First-principles data

Task: estimate the r²SCAN+rVV10, averaged at 300 K result for hexagonal Al3ScC3 (space group P63/mmc, no. 194).
Answer: average hole effective mass 0.36 m₀

Task: estimate the a calculation of effective masses (r²SCAN on HSE06's structure, without spin-orbit coupling) result for trigonal HgSb2O6 (space group P-31m, no. 162).
Answer: average hole effective mass 1.18 m₀, electron density-of-states effective mass 0.22 m₀, minimum directional electron effective mass 0.22 m₀, electron effective mass in the heaviest direction 0.23 m₀, splitting between the lowest and next conduction bands at the conduction band minimum 4.99 eV and m*_DOS,h 7.20 m₀

Q: What does a calculation of effective masses (r²SCAN on HSE06's structure, without spin-orbit coupling) give for trigonal InGeSbO6 (space group P312, no. 149)?
A: The average hole effective mass is 4.15 m₀, the electron density-of-states effective mass is 0.24 m₀, the minimum directional electron effective mass is 0.24 m₀, the electron effective mass in the heaviest direction is 0.26 m₀, the splitting between the lowest and next conduction bands at the conduction band minimum is 4.56 eV and the m*_DOS,h is 14.51 m₀.

Q: What does a calculation of effective masses (r²SCAN on HSE06's structure, without spin-orbit coupling) give for monoclinic SnCuLiSe3 (space group Cm, no. 8)?
A: The average hole effective mass is 0.76 m₀, the electron density-of-states effective mass is 0.15 m₀, the minimum directional electron effective mass is 0.12 m₀, the electron effective mass in the heaviest direction is 0.27 m₀, the splitting between the lowest and next conduction bands at the conduction band minimum is 2.16 eV and the m*_DOS,h is 2.45 m₀.

Q: What does r²SCAN+D4, averaged at 300 K give for 3R-molybdenum(IV) telluride?
A: The average hole effective mass is 1.42 m₀.

Q: What does a calculation of effective masses (r²SCAN on HSE06's structure, without spin-orbit coupling) give for orthorhombic Ge2SeS (space group Pmc21, no. 26)?
A: The average hole effective mass is 1.06 m₀, the electron density-of-states effective mass is 0.63 m₀, the minimum directional electron effective mass is 0.12 m₀, the electron effective mass in the heaviest direction is 1.29 m₀, the splitting between the lowest and next conduction bands at the conduction band minimum is 1.26 eV and the m*_DOS,h is 1.52 m₀.

Task: estimate the r²SCAN+rVV10, averaged at 300 K result for galena (PbS) (space group Fm-3m).
Answer: average hole effective mass 0.16 m₀
Experimentally, it has a hole mass of 0.1 m_e (halite, density-of-states).

Task: estimate the r²SCAN, averaged at 300 K result for monoclinic antimony telluride iodide (space group C2/m, no. 12).
Answer: average hole effective mass 0.75 m₀

Task: estimate the r²SCAN, averaged at 300 K result for RbNaP3 (space group Fmmm).
Answer: average hole effective mass 0.618 m₀

Q: What does r²SCAN+rVV10, averaged at 300 K give for tetragonal copper iron disulfide (space group I-42d, no. 122)?
A: The average hole effective mass is 1.01 m₀.

Q: What does r²SCAN+rVV10, averaged at 300 K give for orthorhombic In2Ca3As4 (space group Pnnm, no. 58)?
A: The average hole effective mass is 0.28 m₀.

Task: estimate the r²SCAN+rVV10, averaged at 300 K result for trigonal Mg2Sb (space group P-3m1, no. 164).
Answer: average hole effective mass 0.25 m₀

Q: What does a calculation of effective masses (r²SCAN on HSE06's structure, without spin-orbit coupling) give for tetragonal Mg6SbPN2 (space group P4/mmm, no. 123)?
A: The average hole effective mass is 0.41 m₀, the electron density-of-states effective mass is 0.60 m₀, the minimum directional electron effective mass is 0.26 m₀, the electron effective mass in the heaviest direction is 0.31 m₀, the splitting between the lowest and next conduction bands at the conduction band minimum is 1.23 eV and the m*_DOS,h is 1.35 m₀.

Q: What does r²SCAN, averaged at 300 K give for monoclinic KSbO2 (space group C2/c, no. 15)?
A: The average hole effective mass is 2.15 m₀.

Task: estimate the r²SCAN, averaged at 300 K result for orthorhombic rubidium stannate (space group Cmc21, no. 36).
Answer: average hole effective mass 4.40 m₀

Task: estimate the a calculation of effective masses (r²SCAN on HSE06's structure, without spin-orbit coupling) result for cubic BiLuBa2O6 (space group Fm-3m, no. 225).
Answer: average hole effective mass 1.16 m₀, electron density-of-states effective mass 0.34 m₀, minimum directional electron effective mass 0.35 m₀, electron effective mass in the heaviest direction 0.35 m₀, splitting between the lowest and next conduction bands at the conduction band minimum 2.67 eV and m*_DOS,h 10.59 m₀

Task: estimate the r²SCAN, averaged at 300 K result for monoclinic ZnCdCaP2 (space group P21/m, no. 11).
Answer: average hole effective mass 0.41 m₀

Task: estimate the a calculation of effective masses (r²SCAN on HSE06's structure, without spin-orbit coupling) result for Ca2SeS (space group R-3m).
Answer: average hole effective mass 0.78 m₀, electron density-of-states effective mass 1.06 m₀, minimum directional electron effective mass 0.42 m₀, electron effective mass in the heaviest direction 0.42 m₀, splitting between the lowest and next conduction bands at the conduction band minimum 2.76 eV and m*_DOS,h 1.22 m₀

Task: estimate the r²SCAN+rVV10, averaged at 300 K result for orthorhombic AlInS3 (space group Cmc21, no. 36).
Answer: average hole effective mass 1.34 m₀

Task: estimate the r²SCAN, averaged at 300 K result for RbCd3V3O11 (space group P21/c).
Answer: average hole effective mass 4.57 m₀

Q: What does r²SCAN, averaged at 300 K give for rhombohedral InPbBr3 (space group R-3, no. 148)?
A: The average hole effective mass is 0.97 m₀.

Task: estimate the r²SCAN+rVV10, averaged at 300 K result for NiAs-type manganese monotelluride.
Answer: average hole effective mass 0.27 m₀
When MnTe (P63/mmc) is measured, the hole mass is 0.3 m_e (hexagonal, single crystal, 6e+18 carriers per cm³, 100 K, p-type, from thermopower and resistivity).

Q: What does r²SCAN, averaged at 300 K give for trigonal Sn2Ca2S3I2 (space group P-3m1, no. 164)?
A: The average hole effective mass is 0.55 m₀.

Task: estimate the r²SCAN+rVV10, averaged at 300 K result for rutile SnO2 (space group P42/mnm).
Answer: average hole effective mass 1.56 m₀

Q: What does r²SCAN, averaged at 300 K give for In2GaAlO6 (space group P-6m2)?
A: The average hole effective mass is 4.02 m₀.

Task: estimate the a calculation of effective masses (r²SCAN on HSE06's structure, without spin-orbit coupling) result for tetragonal AgLi5As2 (space group I-42d, no. 122).
Answer: average hole effective mass 0.42 m₀, electron density-of-states effective mass 0.56 m₀, minimum directional electron effective mass 0.38 m₀, electron effective mass in the heaviest direction 0.66 m₀, splitting between the lowest and next conduction bands at the conduction band minimum 0.05 eV and m*_DOS,h 0.63 m₀

Task: estimate the r²SCAN, averaged at 300 K result for LaAgTi2O6 (space group Fm-3m).
Answer: average hole effective mass 2.21 m₀

Q: What does r²SCAN+rVV10, averaged at 300 K give for tetragonal CZGeSe (space group I-4, no. 82)?
A: The average hole effective mass is 0.58 m₀.

Q: What does r²SCAN+rVV10, averaged at 300 K give for tetragonal Bi2IrCoZr2 (space group P-4m2, no. 115)?
A: The average hole effective mass is 0.75 m₀.

Q: What does r²SCAN, averaged at 300 K give for tetragonal SnMgSrS4 (space group I-4, no. 82)?
A: The average hole effective mass is 1.24 m₀.

Task: estimate the r²SCAN+rVV10, averaged at 300 K result for orthorhombic PbBa2 (space group Pnma, no. 62).
Answer: average hole effective mass 0.46 m₀

Task: estimate the a calculation of effective masses (r²SCAN on HSE06's structure, without spin-orbit coupling) result for tetragonal AlCuGe2As4 (space group I-4, no. 82).
Answer: average hole effective mass 0.36 m₀, electron density-of-states effective mass 0.19 m₀, minimum directional electron effective mass 0.15 m₀, electron effective mass in the heaviest direction 0.16 m₀, splitting between the lowest and next conduction bands at the conduction band minimum 0.62 eV and m*_DOS,h 0.75 m₀